First-principles data

Crystal, System, Method, Shortest bond from adsorbate B to surface Ir [Å], Shortest bond from adsorbate H to surface Ir [Å], Longest B-H bond length within the adsorbate [Å]
BH₂ on F/Ir(111) at an F precoverage of 7.8 atoms/nm², 1.03 nm² of surface per periodic cell, rev-vdW-DF2, 2.06, 1.80, 1.36